Simulation summary

cubic LiPdGa2 (Fm-3m) by r²SCAN → electronic DOS in a window of about ±0.2 eV centered on the Fermi energy 0.213 states/eV per atom, average Fermi velocity 11.19 10⁵ m/s
tetragonal IrPt3Si4 (I4mm) by PBEsol → electronic DOS in a window of about ±0.2 eV centered on the Fermi energy 0.160 states/eV per atom
trigonal TaMoS2Se2 (P3m1), biaxial ε∥ = -3%, (0001) plane by PW91 → electronic DOS in a window of about ±0.2 eV centered on the Fermi energy 0.439 states/eV per atom
orthorhombic AuCu2Sn (Amm2), biaxially strained by +1% in the (001) plane, cell otherwise fixed by PBE → electronic DOS in a window of about ±0.2 eV centered on the Fermi energy 0.296 states/eV per atom, strain-induced change in total energy 1.709 meV atom⁻¹, average of the two in-plane principal stresses (tension taken as positive) 1.987 GPa
orthorhombic IrCu3 (Cmmm), external pressure of 4 GPa by AM05 → electronic DOS in a window of about ±0.2 eV centered on the Fermi energy 0.549 states/eV per atom, average Fermi velocity 5.105 10⁵ m/s
D019 Fe3Sn (P63/mmc), no spin by PBE → electronic DOS in a window of about ±0.2 eV centered on the Fermi energy 3.106 states/eV per atom, energy relative to the ferromagnetically initialized state 464.4 meV per Fe atom
hexagonal tungsten mononitride (P6_3/mmc), biaxial ε∥ = +1.5%, (0001) plane by r²SCAN → electronic DOS in a window of about ±0.2 eV centered on the Fermi energy 0.300 states/eV per atom, strain-induced change in total energy 10.95 meV atom⁻¹, average of the two in-plane principal stresses (tension taken as positive) 11.58 GPa
trigonal ordered ReS1.5Se0.5 (P3m1), external pressure of 1.5 GPa by r2SCAN+D3(BJ) → electronic DOS in a window of about ±0.2 eV centered on the Fermi energy 0.871 states/eV per atom
shandite-type Ni3In2S2, +3% strain applied along the [0001] axis by r²SCAN → electronic DOS in a window of about ±0.2 eV centered on the Fermi energy 0.451 states/eV per atom
tetragonal InAgO (P4/mmm) by WC → electronic DOS in a window of about ±0.2 eV centered on the Fermi energy 0.240 states/eV per atom, average Fermi velocity 5.633 10⁵ m/s
tetragonal SrFeCO2 (P4/mmm) by LAK → electronic DOS in a window of about ±0.2 eV centered on the Fermi energy 0.177 states/eV per atom, spin polarisation near the Fermi level 23.66 %, largest local spin magnetic moment μ_spin 3.124 μB
tetragonal NiCuAl2 (P4/mmm) by PBE → electronic DOS in a window of about ±0.2 eV centered on the Fermi energy 0.226 states/eV per atom, average Fermi velocity 9.390 10⁵ m/s
orthorhombic ordered NiGe0.5Si0.5 (Pmn2_1) by PBEsol → electronic DOS in a window of about ±0.2 eV centered on the Fermi energy 0.258 states/eV per atom
tetragonal ordered Ge0.75Sn0.25 (P-4m2), -1.2% strain applied along the [110] axis by TPSS → electronic DOS in a window of about ±0.2 eV centered on the Fermi energy 0.057 states/eV per atom, strain-induced change in total energy 0.783 meV atom⁻¹, uniaxial stress (+ tensile, − compressive) -0.776 GPa
rhombohedral AgAsSe2 (R-3m) by PW91 → electronic DOS in a window of about ±0.2 eV centered on the Fermi energy 0.107 states/eV per atom
BaCaSi4 (P2/m), -1% uniaxial strain along [010] by PBE → electronic DOS in a window of about ±0.2 eV centered on the Fermi energy 0.190 states/eV per atom, strain-induced change in total energy 0.699 meV atom⁻¹, uniaxial stress (+ tensile, − compressive) -0.957 GPa
YCoC2 (Amm2) by RPBE → electronic DOS in a window of about ±0.2 eV centered on the Fermi energy 0.398 states/eV per atom, average Fermi velocity 2.304 10⁵ m/s
tetragonal Zr2TiMoN4 (I-4m2), biaxially strained by +2% in the (001) plane, cell otherwise fixed by r²SCAN → electronic DOS in a window of about ±0.2 eV centered on the Fermi energy 0.574 states/eV per atom, strain-induced change in total energy 17.92 meV atom⁻¹, average of the two in-plane principal stresses (tension taken as positive) 12.32 GPa
EuLuCl6 (P-6) by TPSS → electronic DOS in a window of about ±0.2 eV centered on the Fermi energy 0.828 states/eV per atom, spin polarisation near the Fermi level 99.19 %, largest local spin magnetic moment μ_spin 5.987 μB
tetragonal BaPbNb2O6 (P4mm), biaxial ε∥ = +2%, (001) plane by SCAN → electronic DOS in a window of about ±0.2 eV centered on the Fermi energy 0.298 states/eV per atom
Hf2VO6 (P-3m1) by PBEsol → electronic DOS in a window of about ±0.2 eV centered on the Fermi energy 0.326 states/eV per atom, spin polarisation near the Fermi level 100 %, largest local spin magnetic moment μ_spin 0.878 μB
β-cobalt monoaluminide by r2SCAN+rVV10 → electronic DOS in a window of about ±0.2 eV centered on the Fermi energy 0.341 states/eV per atom, average Fermi velocity 2.997 10⁵ m/s, isotropic shear modulus μ (Hill approximation) 136.5 GPa, E_Hill 334.6 GPa, second-order elastic constant C11 338.4 GPa, second-order elastic constant C12 135.1 GPa [experiment: Young's modulus 294 GPa (B2)]
trigonal ordered Hf0.5Ti0.5Te2 (P-3m1), -0.5% strain applied along the [11-20] axis by LDA → electronic DOS in a window of about ±0.2 eV centered on the Fermi energy 0.412 states/eV per atom
rhombohedral Nb2Si3C3Sn2 (R3m) by r²SCAN → electronic DOS in a window of about ±0.2 eV centered on the Fermi energy 0.552 states/eV per atom